Computed values

- GeSi8C (space group R3m), +1.5% biaxial strain in the (10-10) plane: AM05 N(E) within ~0.2 eV of EF 0.074 states/eV per atom
- LaPdAu₂ (space group R3m): AM05 N(E) within ~0.2 eV of EF 0.442 states/eV per atom, average vF 5.089 10⁵ m/s
- Y2ZrP3 (space group I4/mmm): N12 N(E) within ~0.2 eV of EF 0.249 states/eV per atom
- MgAg₂Cu (space group I4/mmm), +2.4% biaxial strain in the (110) plane, other dimensions held: HSE12s N(E) within ~0.2 eV of EF 0.259 states/eV per atom, average vF 14.56 10⁵ m/s, strain energy 10.01 meV/atom, direction-averaged in-plane stress σip (positive for tension) 3.716 GPa
- RuPt (space group P4/nmm): GGA-PBEsol N(E) within ~0.2 eV of EF 0.855 states/eV per atom, average vF 5.375 10⁵ m/s, isotropically averaged Drude plasma energy 7.516 eV, basal-plane Drude plasma energy ħω_p 8.220 eV, bare c-axis plasma frequency ωp,c 5.857 eV, ρ × λ (directional average) 5.527 10⁻¹⁶ Ω m²
- ZnLaPtAu (space group R3m), on the lattice of MgLaPtAu: GGA-PBEsol N(E) within ~0.2 eV of EF 0.451 states/eV per atom, average vF 5.934 10⁵ m/s, isotropically averaged Drude plasma energy 4.753 eV, basal-plane Drude plasma energy ħω_p 5.261 eV, bare c-axis plasma frequency ωp,c 3.525 eV, ρ × λ (directional average) 15.64 10⁻¹⁶ Ω m²
- Hf3RuN4 (space group Cmmm): GGA-PBEsol N(E) within ~0.2 eV of EF 0.454 states/eV per atom
- MgTi₂Ta (space group Cmmm): BEEF-vdW N(E) within ~0.2 eV of EF 1.265 states/eV per atom, average vF 2.371 10⁵ m/s
- RhPt₃Zn₄ (space group P4/mmm): HSE N(E) within ~0.2 eV of EF 0.135 states/eV per atom, shear modulus (VRH average) 74.46 GPa, VRH Young's modulus 197.4 GPa, C11 308.1 GPa, C12 100.2 GPa, C13 156.8 GPa
- Ta₄Ti₂C₃ (space group P31m): r²SCAN N(E) within ~0.2 eV of EF 0.726 states/eV per atom
- Ni₃AuIn₄ (space group Im3̄m): PBEsol+SOC N(E) within ~0.2 eV of EF 0.392 states/eV per atom
- HfZrIn (space group P4/nmm), -2.4% biaxial strain in the (110) plane: r²SCAN N(E) within ~0.2 eV of EF 0.773 states/eV per atom, strain energy 19.48 meV/atom, direction-averaged in-plane stress σip (positive for tension) -5.947 GPa